Calculated properties

layered perovskite Sr₃Ti₂O₇ (Ruddlesden-Popper) with 2 La and 2 Na in place of Sr for every 2 formula units (lowest arrangement found, stress-free, space group Cc, the ideal Ruddlesden-Popper cell's axes a ≤ b, single domain at 0 K and fixed strain) was studied in PBEsol (remark: the same calculation in r2SCAN+rVV10 missed its lab check; a very soft mode makes the permittivity uncertain along one axis; the cell is polar, so this may be a frozen ferroelectric's response), where its directionally averaged static relative permittivity εr equals 64.9, its εs along a equals 88.4, its static dielectric constant along b equals 88.4 and its c-axis static κ equals 18.1.

Be-doped polar orthorhombic HfO₂ (Pca2₁) with Be on 3.12% of cation sites and charge-compensating vacancies on 1.56% of O sites ((001) film at +2% biaxial strain, one quasi-random Hf31BeO63 cell) was studied in r2SCAN (remark: not checked against measurements), where its average low-frequency dielectric constant at constant strain equals 24.5, its static dielectric constant normal to the film at fixed strain equals 25.4, its orientationally averaged ε∞ equals 4.60, its clamped static relative permittivity along a (long axis) equals 20.2, its static dielectric constant along b at fixed strain equals 27.9 and its ε33^S (static, polar axis c) equals 25.4.

Within LDA, Al-doped rutile TiO₂ with 2 Al replacing Ti and 1 O vacancy per 8 formula units (lowest arrangement found, (100) film clamped to the lattice of RuO2, space group Cm, the ideal rutile cell's axes, single domain at 0 K and fixed strain) (remark: the same calculation in r2SCAN+rVV10 missed its lab check; functionals give different space groups; the cell is polar, so this may be a frozen ferroelectric's response; undoped rutile TiO2 comes out much too soft) is found to have a directionally averaged static relative permittivity εr of 46.7, a static k value in the film thickness direction of 33.0, an εs along a of 33.0, a static dielectric constant along b of 33.0 and a c-axis static κ of 74.0.

a (100) superlattice of rutile TiO2 and GeO2 (2 and 1 cation planes in turn, stress-free, space group Pnnm, the ideal rutile cell's axes, single domain at 0 K and fixed strain) was studied in LDA (remark: the same calculation in r2SCAN+rVV10 missed its lab check; undoped rutile TiO2 comes out much too soft), where its directionally averaged static relative permittivity εr equals 65.3, its out-of-plane static relative permittivity equals 35.1, its εs along a equals 35.1, its static dielectric constant along b equals 36.4 and its c-axis static κ equals 124.